Within DFT (r2SCAN), Ca1 Si4 Y1 (No. 164) is found to have a theoretical band gap of 0.00 eV. Within hybrid DFT (HSE06), Bi2 Br1 Lu1 O4 (No. 123) is found to have a theoretical band gap of 2.32 eV. Within r2SCAN+rVV10, As2 Na2 Sn1 (No. 36) is found to have a theoretical band gap of 0.12 eV. TaNSe (Pmmn) was studied in DFT (r2SCAN), where its theoretical band gap equals 0.32 eV. Ag1 Li1 Na2 Te2 (No. 26) was studied in hybrid DFT (HSE06), where its theoretical band gap equals 1.98 eV. Within hybrid DFT (HSE06), Cl1 In1 S1 Si2 (No. 156) is found to have a theoretical band gap of 2.22 eV. Br1 H2 I1 Sr2 (No. 99) was studied in DD-r2SCANH with spin-orbit coupling, where its theoretical band gap equals 5.47 eV. Within DFT (r2SCAN), AgHg2SbBr2 (I-42d) is found to have a theoretical band gap of 0.81 eV.